compound, space group, system, method, result
zinc-blende AlP, F-43m, Cr on Al's site, r2SCAN, Bader charge of the Cr atom (defect charge +1) 1.14 e; Bader charge of the Cr atom (defect charge 0) 1.12 e; Bader charge of the Cr atom (defect charge -1) 1.01 e
normal spinel MgAl2O4, -, point defect Cr_Mg, r2SCAN, Bader charge of the Cr atom (defect charge +4) 2.23 e; Bader charge of the Cr atom (defect charge +3) 2.14 e; Bader charge of the Cr atom (defect charge +2) 2.03 e; Bader charge of the Cr atom (defect charge +1) 1.84 e; Bader charge of the Cr atom (defect charge 0) 1.45 e; Bader charge of the Cr atom (defect charge -1) 0.89 e